According to hybrid DFT (HSE06), Pb substituting for Sn in a sheet of SnPt2Se6 (1 in 4) has a ΔE_sub of 1.08 eV. According to hybrid DFT (HSE06), the (110) surface of Nb8Au [I4/mmm] (20.5 Å film) (remark: doubtful: it includes the strain energy of another functional's geometry) has a specific surface energy of 2.76 J m-2. At the DFT (r2SCAN) level, orthorhombic P6 Pd5 Pt1 Sr4 [#71] shows a density of states within about 0.4 eV of the Fermi energy of 0.339 states/eV per atom. According to vdW-DF-C09, the (001) surface of HfCoGe [Pnma] (14.2 Å film) has a work function Φ of 3.48 eV. At the DFT (r2SCAN) level, monoclinic Cr1 Na2 Sc1 Se4 [#10] shows an a-axis length of 6.635 angstrom, a lattice constant b of 3.846 angstrom and a c lattice constant of 7.210 angstrom. According to DFT-PBEsol, Sc substituting for Ba in Ba2LaTaO6 [R-3] (1 in 8) has a total spin magnetic moment of the cell of 1 μB and a largest local magnetic moment (spin contribution) of 0.248 μB. At the hybrid DFT (HSE06) level, Y3Ta6ON11 [Cm] (middle pair) (remark: doubtful: it includes the strain energy of another functional's geometry) shows an energy change ΔE on forming the pair from isolated defects of 0.009 eV. At the hybrid DFT (HSE06) level, SrGa2B2O7 [Cmcm] shows a calculated widest DOS gap near the Fermi level E_F of 5.974 eV and a calculated energy gap between occupied and unoccupied states of 5.974 eV.